Crystal & Space group & Case & Method & Computed band gap E_g [eV] \\
\hline
trigonal InNi2PdSb & P3m1 & - & DFT-HSE06 & 0.00 \\
BaSrZrS4 & P21/m & on the lattice of BaSrTiS4 & PBEsol0 & 3.85 \\
rhombohedral ScSb3Se6 & R-3m & R3m order with 0% unlike pairs & r²SCAN+rVV10 & 0.28 \\
monoclinic Au3Cu3Pt2 & P2/m & P2/m order with 53% unlike pairs & TM & 0.00 \\
pyrochlore Sc2Si2O7 & Fd-3m & - & SCAN & 4.33 \\
tetragonal Ni3Pt3GeSi5 & P4mm & - & SCAN & 0.00 \\
monoclinic VWMo2Se5Te3 & Pm & at 3 GPa & optB88-vdW & 0.00 \\
MnCo2PtNi4 & P4/mmm & - & DFT-HSE06 & 0.00 \\